Task: estimate the DFT-PBEsol result for the band of the O-H stretch of hydrogen-bonded OH bonded to Si (one mode per cell) at the reacting site after the step Hf-O-H* + SiH3(NiPr2) → Hf-O-SiH3* + HNiPr2 (earlier: HfCl4 binds at O-H and loses Cl as HCl, then H2O replaces the grafted group's Cl with OH, releasing HCl (three times)) on α-cristobalite SiO2(101) surface with 4.9 single silanol groups per nm² (computational cell 1.6 nm² in area) (remark: not checked against measurements; the product may have lower forms).
Answer: I_IR per cell (E ⊥ surface) 300 km/mol

Task: estimate the rev-vdW-DF2 result for the band of the W-O stretch of O bonded to W (mixed with the bend of OH bonded to two Hf; one mode per cell) at the reacting site after the step O-H* + WF6 → O-WF5* + HF on hydroxylated m-HfO2(-111) surface (OH coverage: 2.3 nm⁻² terminal, 2.3 nm⁻² bridging) (computational cell 1.3 nm² in area) (remark: not checked against measurements; the product may have lower forms).
Answer: I_IR per cell (E ⊥ surface) 0.2 km/mol